HSE06 predicts that rhombohedral MnO8Pt3 in R-3m (remark: not the ground state) has a theoretical band gap of 2.57 eV.
PET-OMAD-S (machine-learned potential) predicts that the (001) face of orthorhombic RhTi3 in Cmcm (4.4 Å slab) has a surface energy of 1.93 J/m².